crystal	symmetry	system	theory	remark	result
ordered Ga0.5Al0.5Sb	P-4m2	Ba_Al defect, ordered alloy, elemental reference states for all atomic chemical potentials	r2SCAN+rVV10 with HSE06 band edges	not converged with the cell's size; not checked against measurements	formation energy with Fermi level in mid gap 0.92 eV; most stable charge with Fermi level in mid gap -1 e
single Al adatom at an Zn-substituted A-type step of Al(111), with every second edge atom replaced by Zn	-	-	r2SCAN+rVV10	this method missed its lab check on metal adatoms; the added element's arrangement is assumed; one such structure, met by chance	adsorption energy from the free atom, once it has entered or rearranged the surface -3.792 eV
amorphous indium zinc oxide with an atomic In:Zn ratio of 5:1	-	In atom (bonded to 5 O at 2.09 to 2.39 Å), defect-free, melt-quenched sample 3	LAK on r2SCAN geometries	such values missed their lab check, which had only other elements; a learned potential made the glass	quadrupole coupling C_Q of ¹¹⁵In -97 MHz
α-cristobalite SiO2(101) with 4.9 ≡Si-OH per nm² (one OH per surface Si bearing it)	-	etch step (*O)3Si(OH) + HF(g) + H2O(g) → (*O)3SiF + H2O(g) + H2O(g) (HF replacing OH, with H2O as the proton's relay), 1.63 nm² supercell	r2SCAN+rVV10	this method missed its lab check on barriers; a lower path may exist	activation barrier (from the adsorbed state) 1.17 eV; transition-state energy (relative to the separated reactants) -0.31 eV; reverse barrier (from the adsorbed products) 1.19 eV; overall barrier (largest rise from any state to a later one, desorption included) 1.26 eV
gaseous IrO2I2	-	name: diiododioxoiridium	binary-encounter-Bethe (BEB) theory on G0W0 levels//ωB97X-D3(BJ)	not checked against measurements	peak total electron-impact ionization cross section 18.4 Å²; electron energy at the peak of the ionization cross section 70 eV
argutite (germanium(IV) oxide)	-	N_O defect, spin state with total moment 0 μB for defect charge +3 and 1 μB for defect charge +2	DFT-r2SCAN	it has rearranged away from the named sites; one charge is never the lowest (negative U); the same atoms are lower as another defect; one vibration describes it poorly; one charge would lose its carrier to a band; such values missed their lab check	effective phonon energy (charge +3, along the +3/+2 configuration coordinate) 46 meV; effective phonon energy (charge +2, along the +3/+2 configuration coordinate) 41 meV
model 3 of an O vacancy near the interface of SiO2 on polar 4H-SiC faces	-	3.2 Å into a-SiO2 from interface 1 (a-SiO2 on Si-face (0001) 4H-SiC), 2 Si neighbors	DFT-HSE06	one site in one model; a metastable level; this method missed its lab check	vertical level above valence band of 4H-SiC (charge +2 to +1) 2.93 eV; relaxation energy after the vertical transition (charge +2 to +1) 2.19 eV; mass-weighted displacement ΔQ between the charge states (+2/+1) 3.6 amu^½ Å
Si(110) with an overlayer of SiO2	-	O atom (bonded to 1 Si at 1.60 Å and 1 Sb at 1.94 Å with an angle of 149°; bonded to the added Sb; 1.9 Å into the amorphous SiO2 from the interface) at a Si dangling bond (backed by two O and one Si) with Sb in place of the Si (charge 0; 1.7 Å into the amorphous SiO2 from the interface) in a stack	HSE06 ΔSCF	atoms' shifts narrowly missed their lab check; one small model of the interface	core-level O 1s binding-energy shift (relative to the same atom without the defect) -0.96 eV
Ag interstitial in a-Si4O5N2	-	averaged over the lowest-energy site in each cell	HSE06 on r2SCAN geometries	not checked against measurements; a learned potential made the glass; charge or spin leaves the guest in some cells; inside a band	transition level above valence band (+2/+1) -0.24 eV
gaseous V(NH2)4	-	name: tetraamidovanadium	binary-encounter-Bethe (BEB) theory on G0W0 levels//ωB97X-D3(BJ)	not checked against measurements	peak total electron-impact ionization cross section 16.5 Å²; electron energy at the peak of the ionization cross section 76 eV
amorphous gallium zinc oxide with an atomic Ga:Zn ratio of 1:2	-	O atom (bonded to 2 Ga and 1 Zn; 2.97 Å from the defect) at interstitial H (charge -1; as a hydroxyl; nearest metals Zn at 2.5 Å, Ga at 2.5 Å, Zn at 2.6 Å, Ga at 2.7 Å and Zn at 2.8 Å)	DFT-r2SCAN	not checked against measurements; a learned potential made the glass; it may ionize in a larger cell; metals trap two of the electrons, and in HSE06 such forms are almost never as stable as charge +1; without the cell's charged background, about 0.2 eV higher per unit of positive charge; with the core hole its sign may differ	initial-state O 1s binding-energy shift (relative to its element's mean in the defect-free film) -0.24 eV; initial-state O 1s binding-energy shift (relative to the same atom without the defect) -0.69 eV
(10-14) NiCl2 with one additional NiCl2 unit	-	reaction Ni* + 2 Cl* + HNMe2(g) → NiCl(NMe2)(g) + HCl(g) at the added Ni atom (originally bonded to 4 Cl), 1.44 nm² supercell	rev-vdW-DF2//r2SCAN+rVV10	r2SCAN+rVV10 missed its lab check on which materials etch; its electronic state is in doubt	overall reaction energy per atom removed 1.59 eV
an extra Mg atom in amorphous Ni50Zr50	-	relaxed from the largest voids, mean over sites	PBEsol on r2SCAN geometries	the same calculation in r2SCAN missed its lab check; a learned potential made the glass; single hops understate the barrier to diffusion	barrier of the easiest single hop 1.10 eV
α-Al2O3	R-3c	La on Al's site next to a vacancy of O, charge -1, spin 1/2, about C1 symmetry, nucleus: O with 4 Al at 1.85 to 1.97 Å, 3.62 Å from the atom with the most spin	r2SCAN on HSE06 geometries	-	quadrupole coupling eQVzz/h of ¹⁷O 1.90 MHz; net spin on the atom (in its Voronoi cell) 0.035 electrons
TaB2	P6/mmm	O migration by the interstitial mechanism	r2SCAN+rVV10 on rescaled r2SCAN geometries	not checked against measurements; the real crystal is probably full of vacancies, unlike this ideal one; a lower path may have been missed	migration barrier for diffusion in three dimensions (without zero-point energy) 1.34 eV; migration barrier for diffusion in three dimensions (with zero-point energy from r2SCAN) 1.29 eV
extra La atom in amorphous SiOₓ with x = 1.75	-	q = +1, mean over supercells	HSE06 on r2SCAN geometries	not checked against measurements; the glass is a bond-switching model; a lower path may be missing	barrier to migrate 10 Å from its lowest site 2.94 eV